Calculated properties

Ti$_3$Se$_3$S$_2$Te (Cm) | BEEF-vdW | DOS within ~0.4 eV of E$_F$ 0.428 states/eV per atom | formation energy referenced to the P31m phases of Ti$_3$S$_5$Te and Ti$_3$Se$_5$Te -7.600 meV per atom